{"formula": "ordered Hf0.5Zr0.5Si", "sg": "Pmc2_1", "case": "W atom occupying a Hf lattice site, 25% W", "xc": "WC", "density of electronic states g(E) within roughly 0.4 eV on either side of the Fermi level [states/eV per atom]": 0.381}
{"formula": "WMoTe4", "sg": "P21/m", "case": "P substituting for Te (site 4 of 4), 6.25% P", "xc": "optB88-vdW", "density of electronic states g(E) within roughly 0.4 eV on either side of the Fermi level [states/eV per atom]": 0.327}
{"formula": "HfNbO4", "sg": "P-4m2", "case": "Sb substituting for Nb, 1 in 4", "xc": "GGA-PBEsol", "remark": "doubtful", "density of electronic states g(E) within roughly 0.4 eV on either side of the Fermi level [states/eV per atom]": 0.298}
{"formula": "CsCl-type MgRh", "sg": "Pm-3m", "case": "neutral Rh vacancy, 32-atom cell", "xc": "DFT-LDA", "density of electronic states g(E) within roughly 0.4 eV on either side of the Fermi level [states/eV per atom]": 0.706}
{"formula": "Heusler TiFe2Sn", "sg": "Fm-3m", "case": "Sb substituting for Sn, 1 in 8", "xc": "GGA-PBEsol", "density of electronic states g(E) within roughly 0.4 eV on either side of the Fermi level [states/eV per atom]": 0.442, "total spin magnetic moment of the cell [μ_B]": 0.191, "highest spin moment of any atom [μ_B]": 0.018}
{"formula": "Pd3Li3Al2", "sg": "Pmm2", "xc": "r²SCAN", "density of electronic states g(E) within roughly 0.4 eV on either side of the Fermi level [states/eV per atom]": 0.378}
{"formula": "ordered W0.25Mo0.75N", "sg": "P-6m2", "xc": "DFT-LDA", "density of electronic states g(E) within roughly 0.4 eV on either side of the Fermi level [states/eV per atom]": 0.403}
{"formula": "Sn2CSi", "sg": "P-4m2", "xc": "LAK", "density of electronic states g(E) within roughly 0.4 eV on either side of the Fermi level [states/eV per atom]": 0.059}
{"formula": "tantalum diselenide", "sg": "P6_3/mmc", "case": "Bi atom occupying a Se lattice site, 1 in 16", "xc": "optB88-vdW", "density of electronic states g(E) within roughly 0.4 eV on either side of the Fermi level [states/eV per atom]": 0.637}
{"formula": "diniobium carbide", "sg": "P-3m1", "case": "S atom occupying a C lattice site, 25% S", "xc": "GGA-PBEsol", "density of electronic states g(E) within roughly 0.4 eV on either side of the Fermi level [states/eV per atom]": 0.529}
{"formula": "AgCuAl2", "sg": "Pmmm", "xc": "GGA-PBEsol", "density of electronic states g(E) within roughly 0.4 eV on either side of the Fermi level [states/eV per atom]": 0.307}
{"formula": "WTiC2", "sg": "P-6m2", "xc": "GGA-PBE", "density of electronic states g(E) within roughly 0.4 eV on either side of the Fermi level [states/eV per atom]": 0.385}
{"formula": "WSnTe3Se", "sg": "C2/m", "xc": "GGA-PBEsol", "density of electronic states g(E) within roughly 0.4 eV on either side of the Fermi level [states/eV per atom]": 0.518}
{"formula": "ordered Na0.5Li0.5Ga4", "sg": "C2/m", "case": "neutral Ga vacancy defect (site 4 of 4), 30-atom cell", "xc": "GGA-PBEsol", "density of electronic states g(E) within roughly 0.4 eV on either side of the Fermi level [states/eV per atom]": 0.288}
{"formula": "MgZnBiSbN4", "sg": "I-4m2", "xc": "PBE+D3(BJ)", "density of electronic states g(E) within roughly 0.4 eV on either side of the Fermi level [states/eV per atom]": 0.181}
{"formula": "Ti2ZrTaGe4Si4", "sg": "C222", "xc": "DFT-LDA", "density of electronic states g(E) within roughly 0.4 eV on either side of the Fermi level [states/eV per atom]": 0.300}